Computed values

Crystal & System & Functional & Remark & Result \\
\hline
hydroxylated monoclinic HfO2(001), with 7.6 bridging OH per nm², after adding 7.6 HF per nm² & one impact of a neutral 25 eV Ar atom, incident along the normal, aimed at a point 0.1 Å from the highest Hf atom, on a line that passes 0.70 Å from F at the top and 1.99 Å from H at the top, slab at 0 K & r2SCAN molecular dynamics & not checked against measurements; the total energy wasn't well conserved; one trajectory, not a mean & reflected Ar kinetic energy 3.04 eV; fraction of incident energy retained by the reflected Ar 12.2 %; kinetic energy of the HF ejected from the front 2.03 eV; rotational and vibrational kinetic energy of the HF ejected from the front (as it comes clear) 0.28 eV; kinetic energy of the H2O ejected from the front 0.45 eV; rotational and vibrational kinetic energy of the H2O ejected from the front (as it comes clear) 0.04 eV \\
α-cristobalite SiO2(101) with 4.9 single silanols per nm² & band of the bend of OH bonded to Hf and Sn (mixed with the bend of OH bonded to Si; the higher in wavenumber of 2 such; one mode per cell) at the reacting site after the step Sn-O-H* + HfCl4 → Sn-O-HfCl3* + HCl (earlier: SnCl4 binds at O-H and loses Cl as HCl, then H2O replaces the grafted group's Cl with OH, releasing HCl (three times)), 1.6 nm² cell & r2SCAN+rVV10 & not checked against measurements; the product may have lower forms & integrated IR absorption intensity per cell, polarised along the surface normal 0.0 km/mol \\
the reaction Ru(cymene)(chd)* → Ru(cyclo[CH2CHCHCHCHCH])(cymene)* + H* on Ru(10-15) precovered with 5.9 CO per nm² & 1.69 nm² cell, chd: 1,3-cyclohexadiene, cymene: p-cymene & r2SCAN+rVV10//rev-vdW-DF2 & the same calculation in rev-vdW-DF2 missed its lab check on clean surfaces' barriers; an adsorbate's ring lies on the surface, and has nearly left its metal; the barrier may be too high, as the path starts above the reactants' lowest state & Ea from the adsorbed reactant 0.36 eV \\
otherwise H-covered Si(110) & band of the symmetric B-H stretch of BH2 bonded to two Ge (one mode per cell) at the reacting site after the step B2H6(g) → BH3* + BH3(g) (at two bonded surface atoms (bare Ge and bare Ge)), 1.3 nm² cell & r2SCAN+rVV10 & the product may have lower forms & average length of the stretching bonds 1.193 Å; interatomic force constant along the bond axis, from the Cartesian Hessian 21.9 eV/Å² \\